{"formula": "K₃RbCl₈F₄", "sg": "I4/mmm", "xc": "LDA", "remark": "doubtful: it includes the strain energy of another functional's geometry", "ΔE_mix vs. P4/mmm RbCl₂F and P4/mmm KCl₂F [meV atom⁻¹]": -0.449}
{"formula": "KRb₃Cl₈F₄", "sg": "I4/mmm", "xc": "HSE06", "ΔE_mix vs. P4/mmm RbCl₂F and P4/mmm KCl₂F [meV atom⁻¹]": 1.152}